Computed values

When B on Si's site next to interstitial Cu in diamond cubic Si (space group Fd-3m) (charge 0, C3v symmetry, local vibrational mode: the only one found about its light atoms) is calculated with HSE06 at r²SCAN's lattice (remark: further local modes may be missing), the vibrational wavenumber in the harmonic approximation using a cell with 64 sites and a single k point is 682 cm⁻¹.

We ran rev-vdW-DF2 on the band of the bend of OH bonded to Si (mixed with the antisymmetric N-C stretch of CH3 bonded to N; the highest in wavenumber of 3 such; one mode per cell) at the reacting site after the step O-H* + SiMe2(NMe2)2 → O-SiMe(NMe2)2* + CH4 on amorphous SiO2 with a surface OH density of 4.1 nm⁻² (lateral cell size 1.5 nm²) (remark: such values missed their lab check in r2SCAN+rVV10; one small patch, and a learned potential made the glass; the product may have lower forms) and found that its harmonic vibrational wavenumber ν̃ is 1215 cm⁻¹.

We ran rev-vdW-DF2 on the band of the N-H stretch of NH bonded to two Si (2 modes per cell) on a-Si3N4 with NH2 and NH surface densities of 4.3 and 4.3 nm⁻² (lateral cell size 1.2 nm²) (remark: such values missed their lab check in r2SCAN+rVV10; one small patch, and a learned potential made the glass) and found that its harmonic vibrational frequency (intensity-weighted average) is 3443 cm⁻¹.

We ran RPBE at r²SCAN's lattice on a carbon–boron defect pair (C_i–B_Si) in 4H-SiC (space group P63mc, no. 186) (4H polytype, charge 0, Cs symmetry, local vibrational mode: the highest of 5, shared by the defect's B and C) and found that its ω_harm is 1359 cm⁻¹.

We ran PBEsol at r²SCAN's lattice on a nitrogen–tin defect pair (N_i–Sn_Hf) in monoclinic HfO2 (space group P21/c, no. 14) (charge +3, C1 symmetry, local vibrational mode: the highest of 2) (remark: its lab check passed, but had no case like this; the structure may be metastable in r2SCAN) and found that its vibrational wavenumber in the harmonic approximation using a cell with 96 sites and a single k point is 1018 cm⁻¹.